[r2SCAN+rVV10] Cs2HgF4 [I4/mmm], (001) surface: surface energy = 0.23 J/m2
[r2SCAN+rVV10] Bi4Te5S [Cm], (20-1) surface: surface energy = 0.40 J/m2
[r²SCAN] cubic Au2S [Pn-3m, no. 224], (100) surface: surface energy = 0.60 J/m2
[r²SCAN] Li2SnN2 [I-42d], (101) surface: surface energy = 1.23 J/m2
[r²SCAN] hexagonal RhRu3 [P63/mmc, no. 194], (10-10) surface: surface energy = 2.94 J/m2
[r²SCAN] cubic AuNi4Sc [F-43m, no. 216], (211) surface: surface energy = 2.08 J/m2
[r²SCAN] hexagonal InPt2Y [P63/mmc, no. 194], (10-11) surface: surface energy = 1.36 J/m2
[r²SCAN] monoclinic MgSr2TeO6 [C2/m, no. 12], (010) surface: surface energy = 1.38 J/m2
[r²SCAN] Ag16SnGe7O24 [P1], (1-13) surface: surface energy = 0.69 J/m2
[r²SCAN] rhombohedral MgB9N [R-3m, no. 166], (01-18) surface: surface energy = 3.11 J/m2
[r2SCAN+rVV10] triclinic NbBi24Sb7S48 [P1, no. 1], (111) surface: surface energy = 0.31 J/m2
[r2SCAN+rVV10] BiSb7F40 [P-1], (1-11) surface: surface energy = 0.14 J/m2